First-principles data

compound, symmetry, theory, average longitudinal optical (LO) phonon energy [meV]
YBiO₃ (yttrium bismuth oxide), R3c, r2SCAN, 59
Zr₄O₅N₂, I4cm, r2SCAN, 80
rock-salt CaS, Fm-3m, r2SCAN, 43
BeSnAsP, I212121, r2SCAN, 36
ordered YInSe₀.₅S₁.₅, P3m1, r2SCAN+rVV10 and r2SCAN, 24
stannite copper zinc silicon selenide, -, r2SCAN, 30
ordered Ga₀.₂₅Al₀.₇₅N, Cm, r2SCAN, 107
intermetallic MgZrRhAl, F4̄3m, r2SCAN, 28
AgScTe₂ (silver scandium telluride), R3m, r2SCAN+rVV10 and r2SCAN, 27
Zr3Ni4Bi4, I-42m, r2SCAN, 28
monoclinic Bi₂Te₂O₅(TeO₃)₂, -, r2SCAN, 43
BaGaH₅ (barium gallium hydride), P2₁, r2SCAN, 75